Calculated properties

DFT-r2SCAN gives As substituting for Si at the coincidence interface of Si-terminated CoSi2(111) with N-terminated wurtzite AlN(000-1) (one solute atom per 1.10 nm², matched at 9:13 surface cells, rotated by 13.9°, AlN strained by 0.7% and 0.7%) (remark: not checked against measurements; an idealized interface, with no sites tried inside the AlN; the conductor would break within itself first) an E_seg,FS (substitutional site in bulk CoSi₂, solute on the CoSi₂ fracture surface, negative if favourable) of -1.52 eV.